First-principles data

cubic Ir₇Ga [No. 225], substitutional Al impurity at the Ga site, substitution level 1/4; DFT-HSE06; substitution energy: -1.3 eV
rhombohedral La₄AgZn₂Al [No. 166]; DFT-r2SCAN; density of states within about 0.2 eV of the Fermi level: 0.945 states/eV per atom